DFT results

PBEsol (partly with r2SCAN force constants) + T-matrix and Boltzmann transport predicts that Feᵢ in m-hafnium oxide (charge state +2, 2 unpaired electrons, free-carrier scattering neglected, defect concentration 1 × 10²⁰ cm⁻³, directionally averaged) (remark: the same calculation in r2SCAN missed its lab check on dopants that give free carriers; the defect's scattering is probably a little low; leaves out scattering by the defect's spin or reorientation; the host's anharmonic force constants fit less well than usual; sensitive to a small gap between the defect's levels) has a lattice thermal conductivity κL at 300 K for a boundary mean free path of 20 nm of 4.62 W/m·K, a lattice thermal conductivity κL at 300 K for a boundary mean free path of 100 nm of 6.97 W/m·K and a lattice thermal conductivity κL at 300 K for a boundary mean free path of 1000 nm of 9.65 W/m·K.
ωB97M-V//ωB97X-D3(BJ) predicts that the gas-phase ligand exchange SiH2I2 + Al(N(CH3)2)3 → SiHI2N(CH3)2 + AlH(N(CH3)2)2 (remark: not checked against measurements; the saddle lies below the separated products; part of the path wasn't followed, so the barrier may be higher; a far lower saddle may exist) has an enthalpy barrier at 298 K for the singlet channel relative to the free reactants of -8.3 kJ/mol.
r2SCAN with HSE06 band edges predicts that Rh_Ce in cubic ceria has a 0–0 transition energy for electron capture starting from charge state +1 of 1.96 eV.
r2SCAN+rVV10 predicts that the etch step (*C)3CH + HF(g) → (*C)3CF + H2(g) (HF replacing H) on diamond(111), with one H on each top C atom (0.88 nm² cell) has a change in surface-normal dipole per cell at the TS vs. the pre-reaction surface (outward positive) of -0.91 e Å and an outward surface dipole change per cell from before to after the step, with any gas-phase product removed of -0.15 e Å.
PBEsol on HSE06 geometries predicts that Al on Si's site next to Hf on Si's site in alpha-quartz SiO2 (P3221) (charge 0, spin 1/2, about C1 symmetry, nucleus: Hf with 4 O at 1.90 to 2.01 Å, part of the defect, 2.01 Å from the atom with the most spin) (remark: HSE06, which gave the structure, may spread the hole too far; the isotropic part lacks core polarization) has a Hf-177 isotropic HFCC of -17.9 MHz and a ¹⁷⁷Hf anisotropic hyperfine parameter b (A∥ = a + 2b) of 5.28 MHz.
r2SCAN+rVV10 predicts that polar orthorhombic (Pca21) Hf0.5Zr0.5O2 with Sc on 9.38% of the cation sites and V on 9.38% of the cation sites (stress-free, one quasi-random Hf13Zr13Sc3V3O64 cell, single domain, axis 1 the long one and 3 along the polarization as counted from fluorite) (remark: not checked against measurements; uncertain, as one strain is very soft) has a piezoelectric charge constant d31 of -4.7 pm/V, a piezoelectric charge constant d32 of -0.6 pm/V, a piezoelectric charge constant d15 of -30.9 pm/V and a piezoelectric charge constant d24 of -10.0 pm/V.
r²SCAN predicts that tantalum interstitial migration in bixbyite yttrium oxide (path: the lowest for long-range travel, charge +2) (remark: a change of spin could lower the barrier; the supercell may bias an open shell's anisotropy; not checked against measurements) has a diffusion barrier at -1.5% volume change under isotropic (hydrostatic) strain of 2.405 eV, a diffusion barrier at +1.5% volume change under isotropic (hydrostatic) strain of 2.388 eV, an Em at -2% biaxial (001) in-plane strain, most favourable orientation of 2.123 eV, an Em at +2% biaxial (001) in-plane strain, most favourable orientation of 1.963 eV, a diffusion barrier for the most favourable orientation under uniaxial [110] loading, strain -1% of 2.317 eV and a diffusion barrier for the most favourable orientation under uniaxial [110] loading, strain +1% of 2.235 eV.
PBEsol ΔSCF on r2SCAN+rVV10 geometries predicts that an F atom (in F4S, which has no bond to the surface; bonded to S; F-S 1.75 Å; one of 2 alike) of reacted SF6 (split into F4S (with no bond to the surface) and 2 × F (on Si)) on fluorine-passivated Si(100)-2×1 surface with a single F on every dimer atom (0.85 nm⁻² coverage) (remark: its lab check passed, but had no case like this; other products may be lower) has a binding energy Eb of the fluorine 1s level with respect to the vacuum level of the surface without adsorbates (calibrated to one measured line) of 691.03 eV.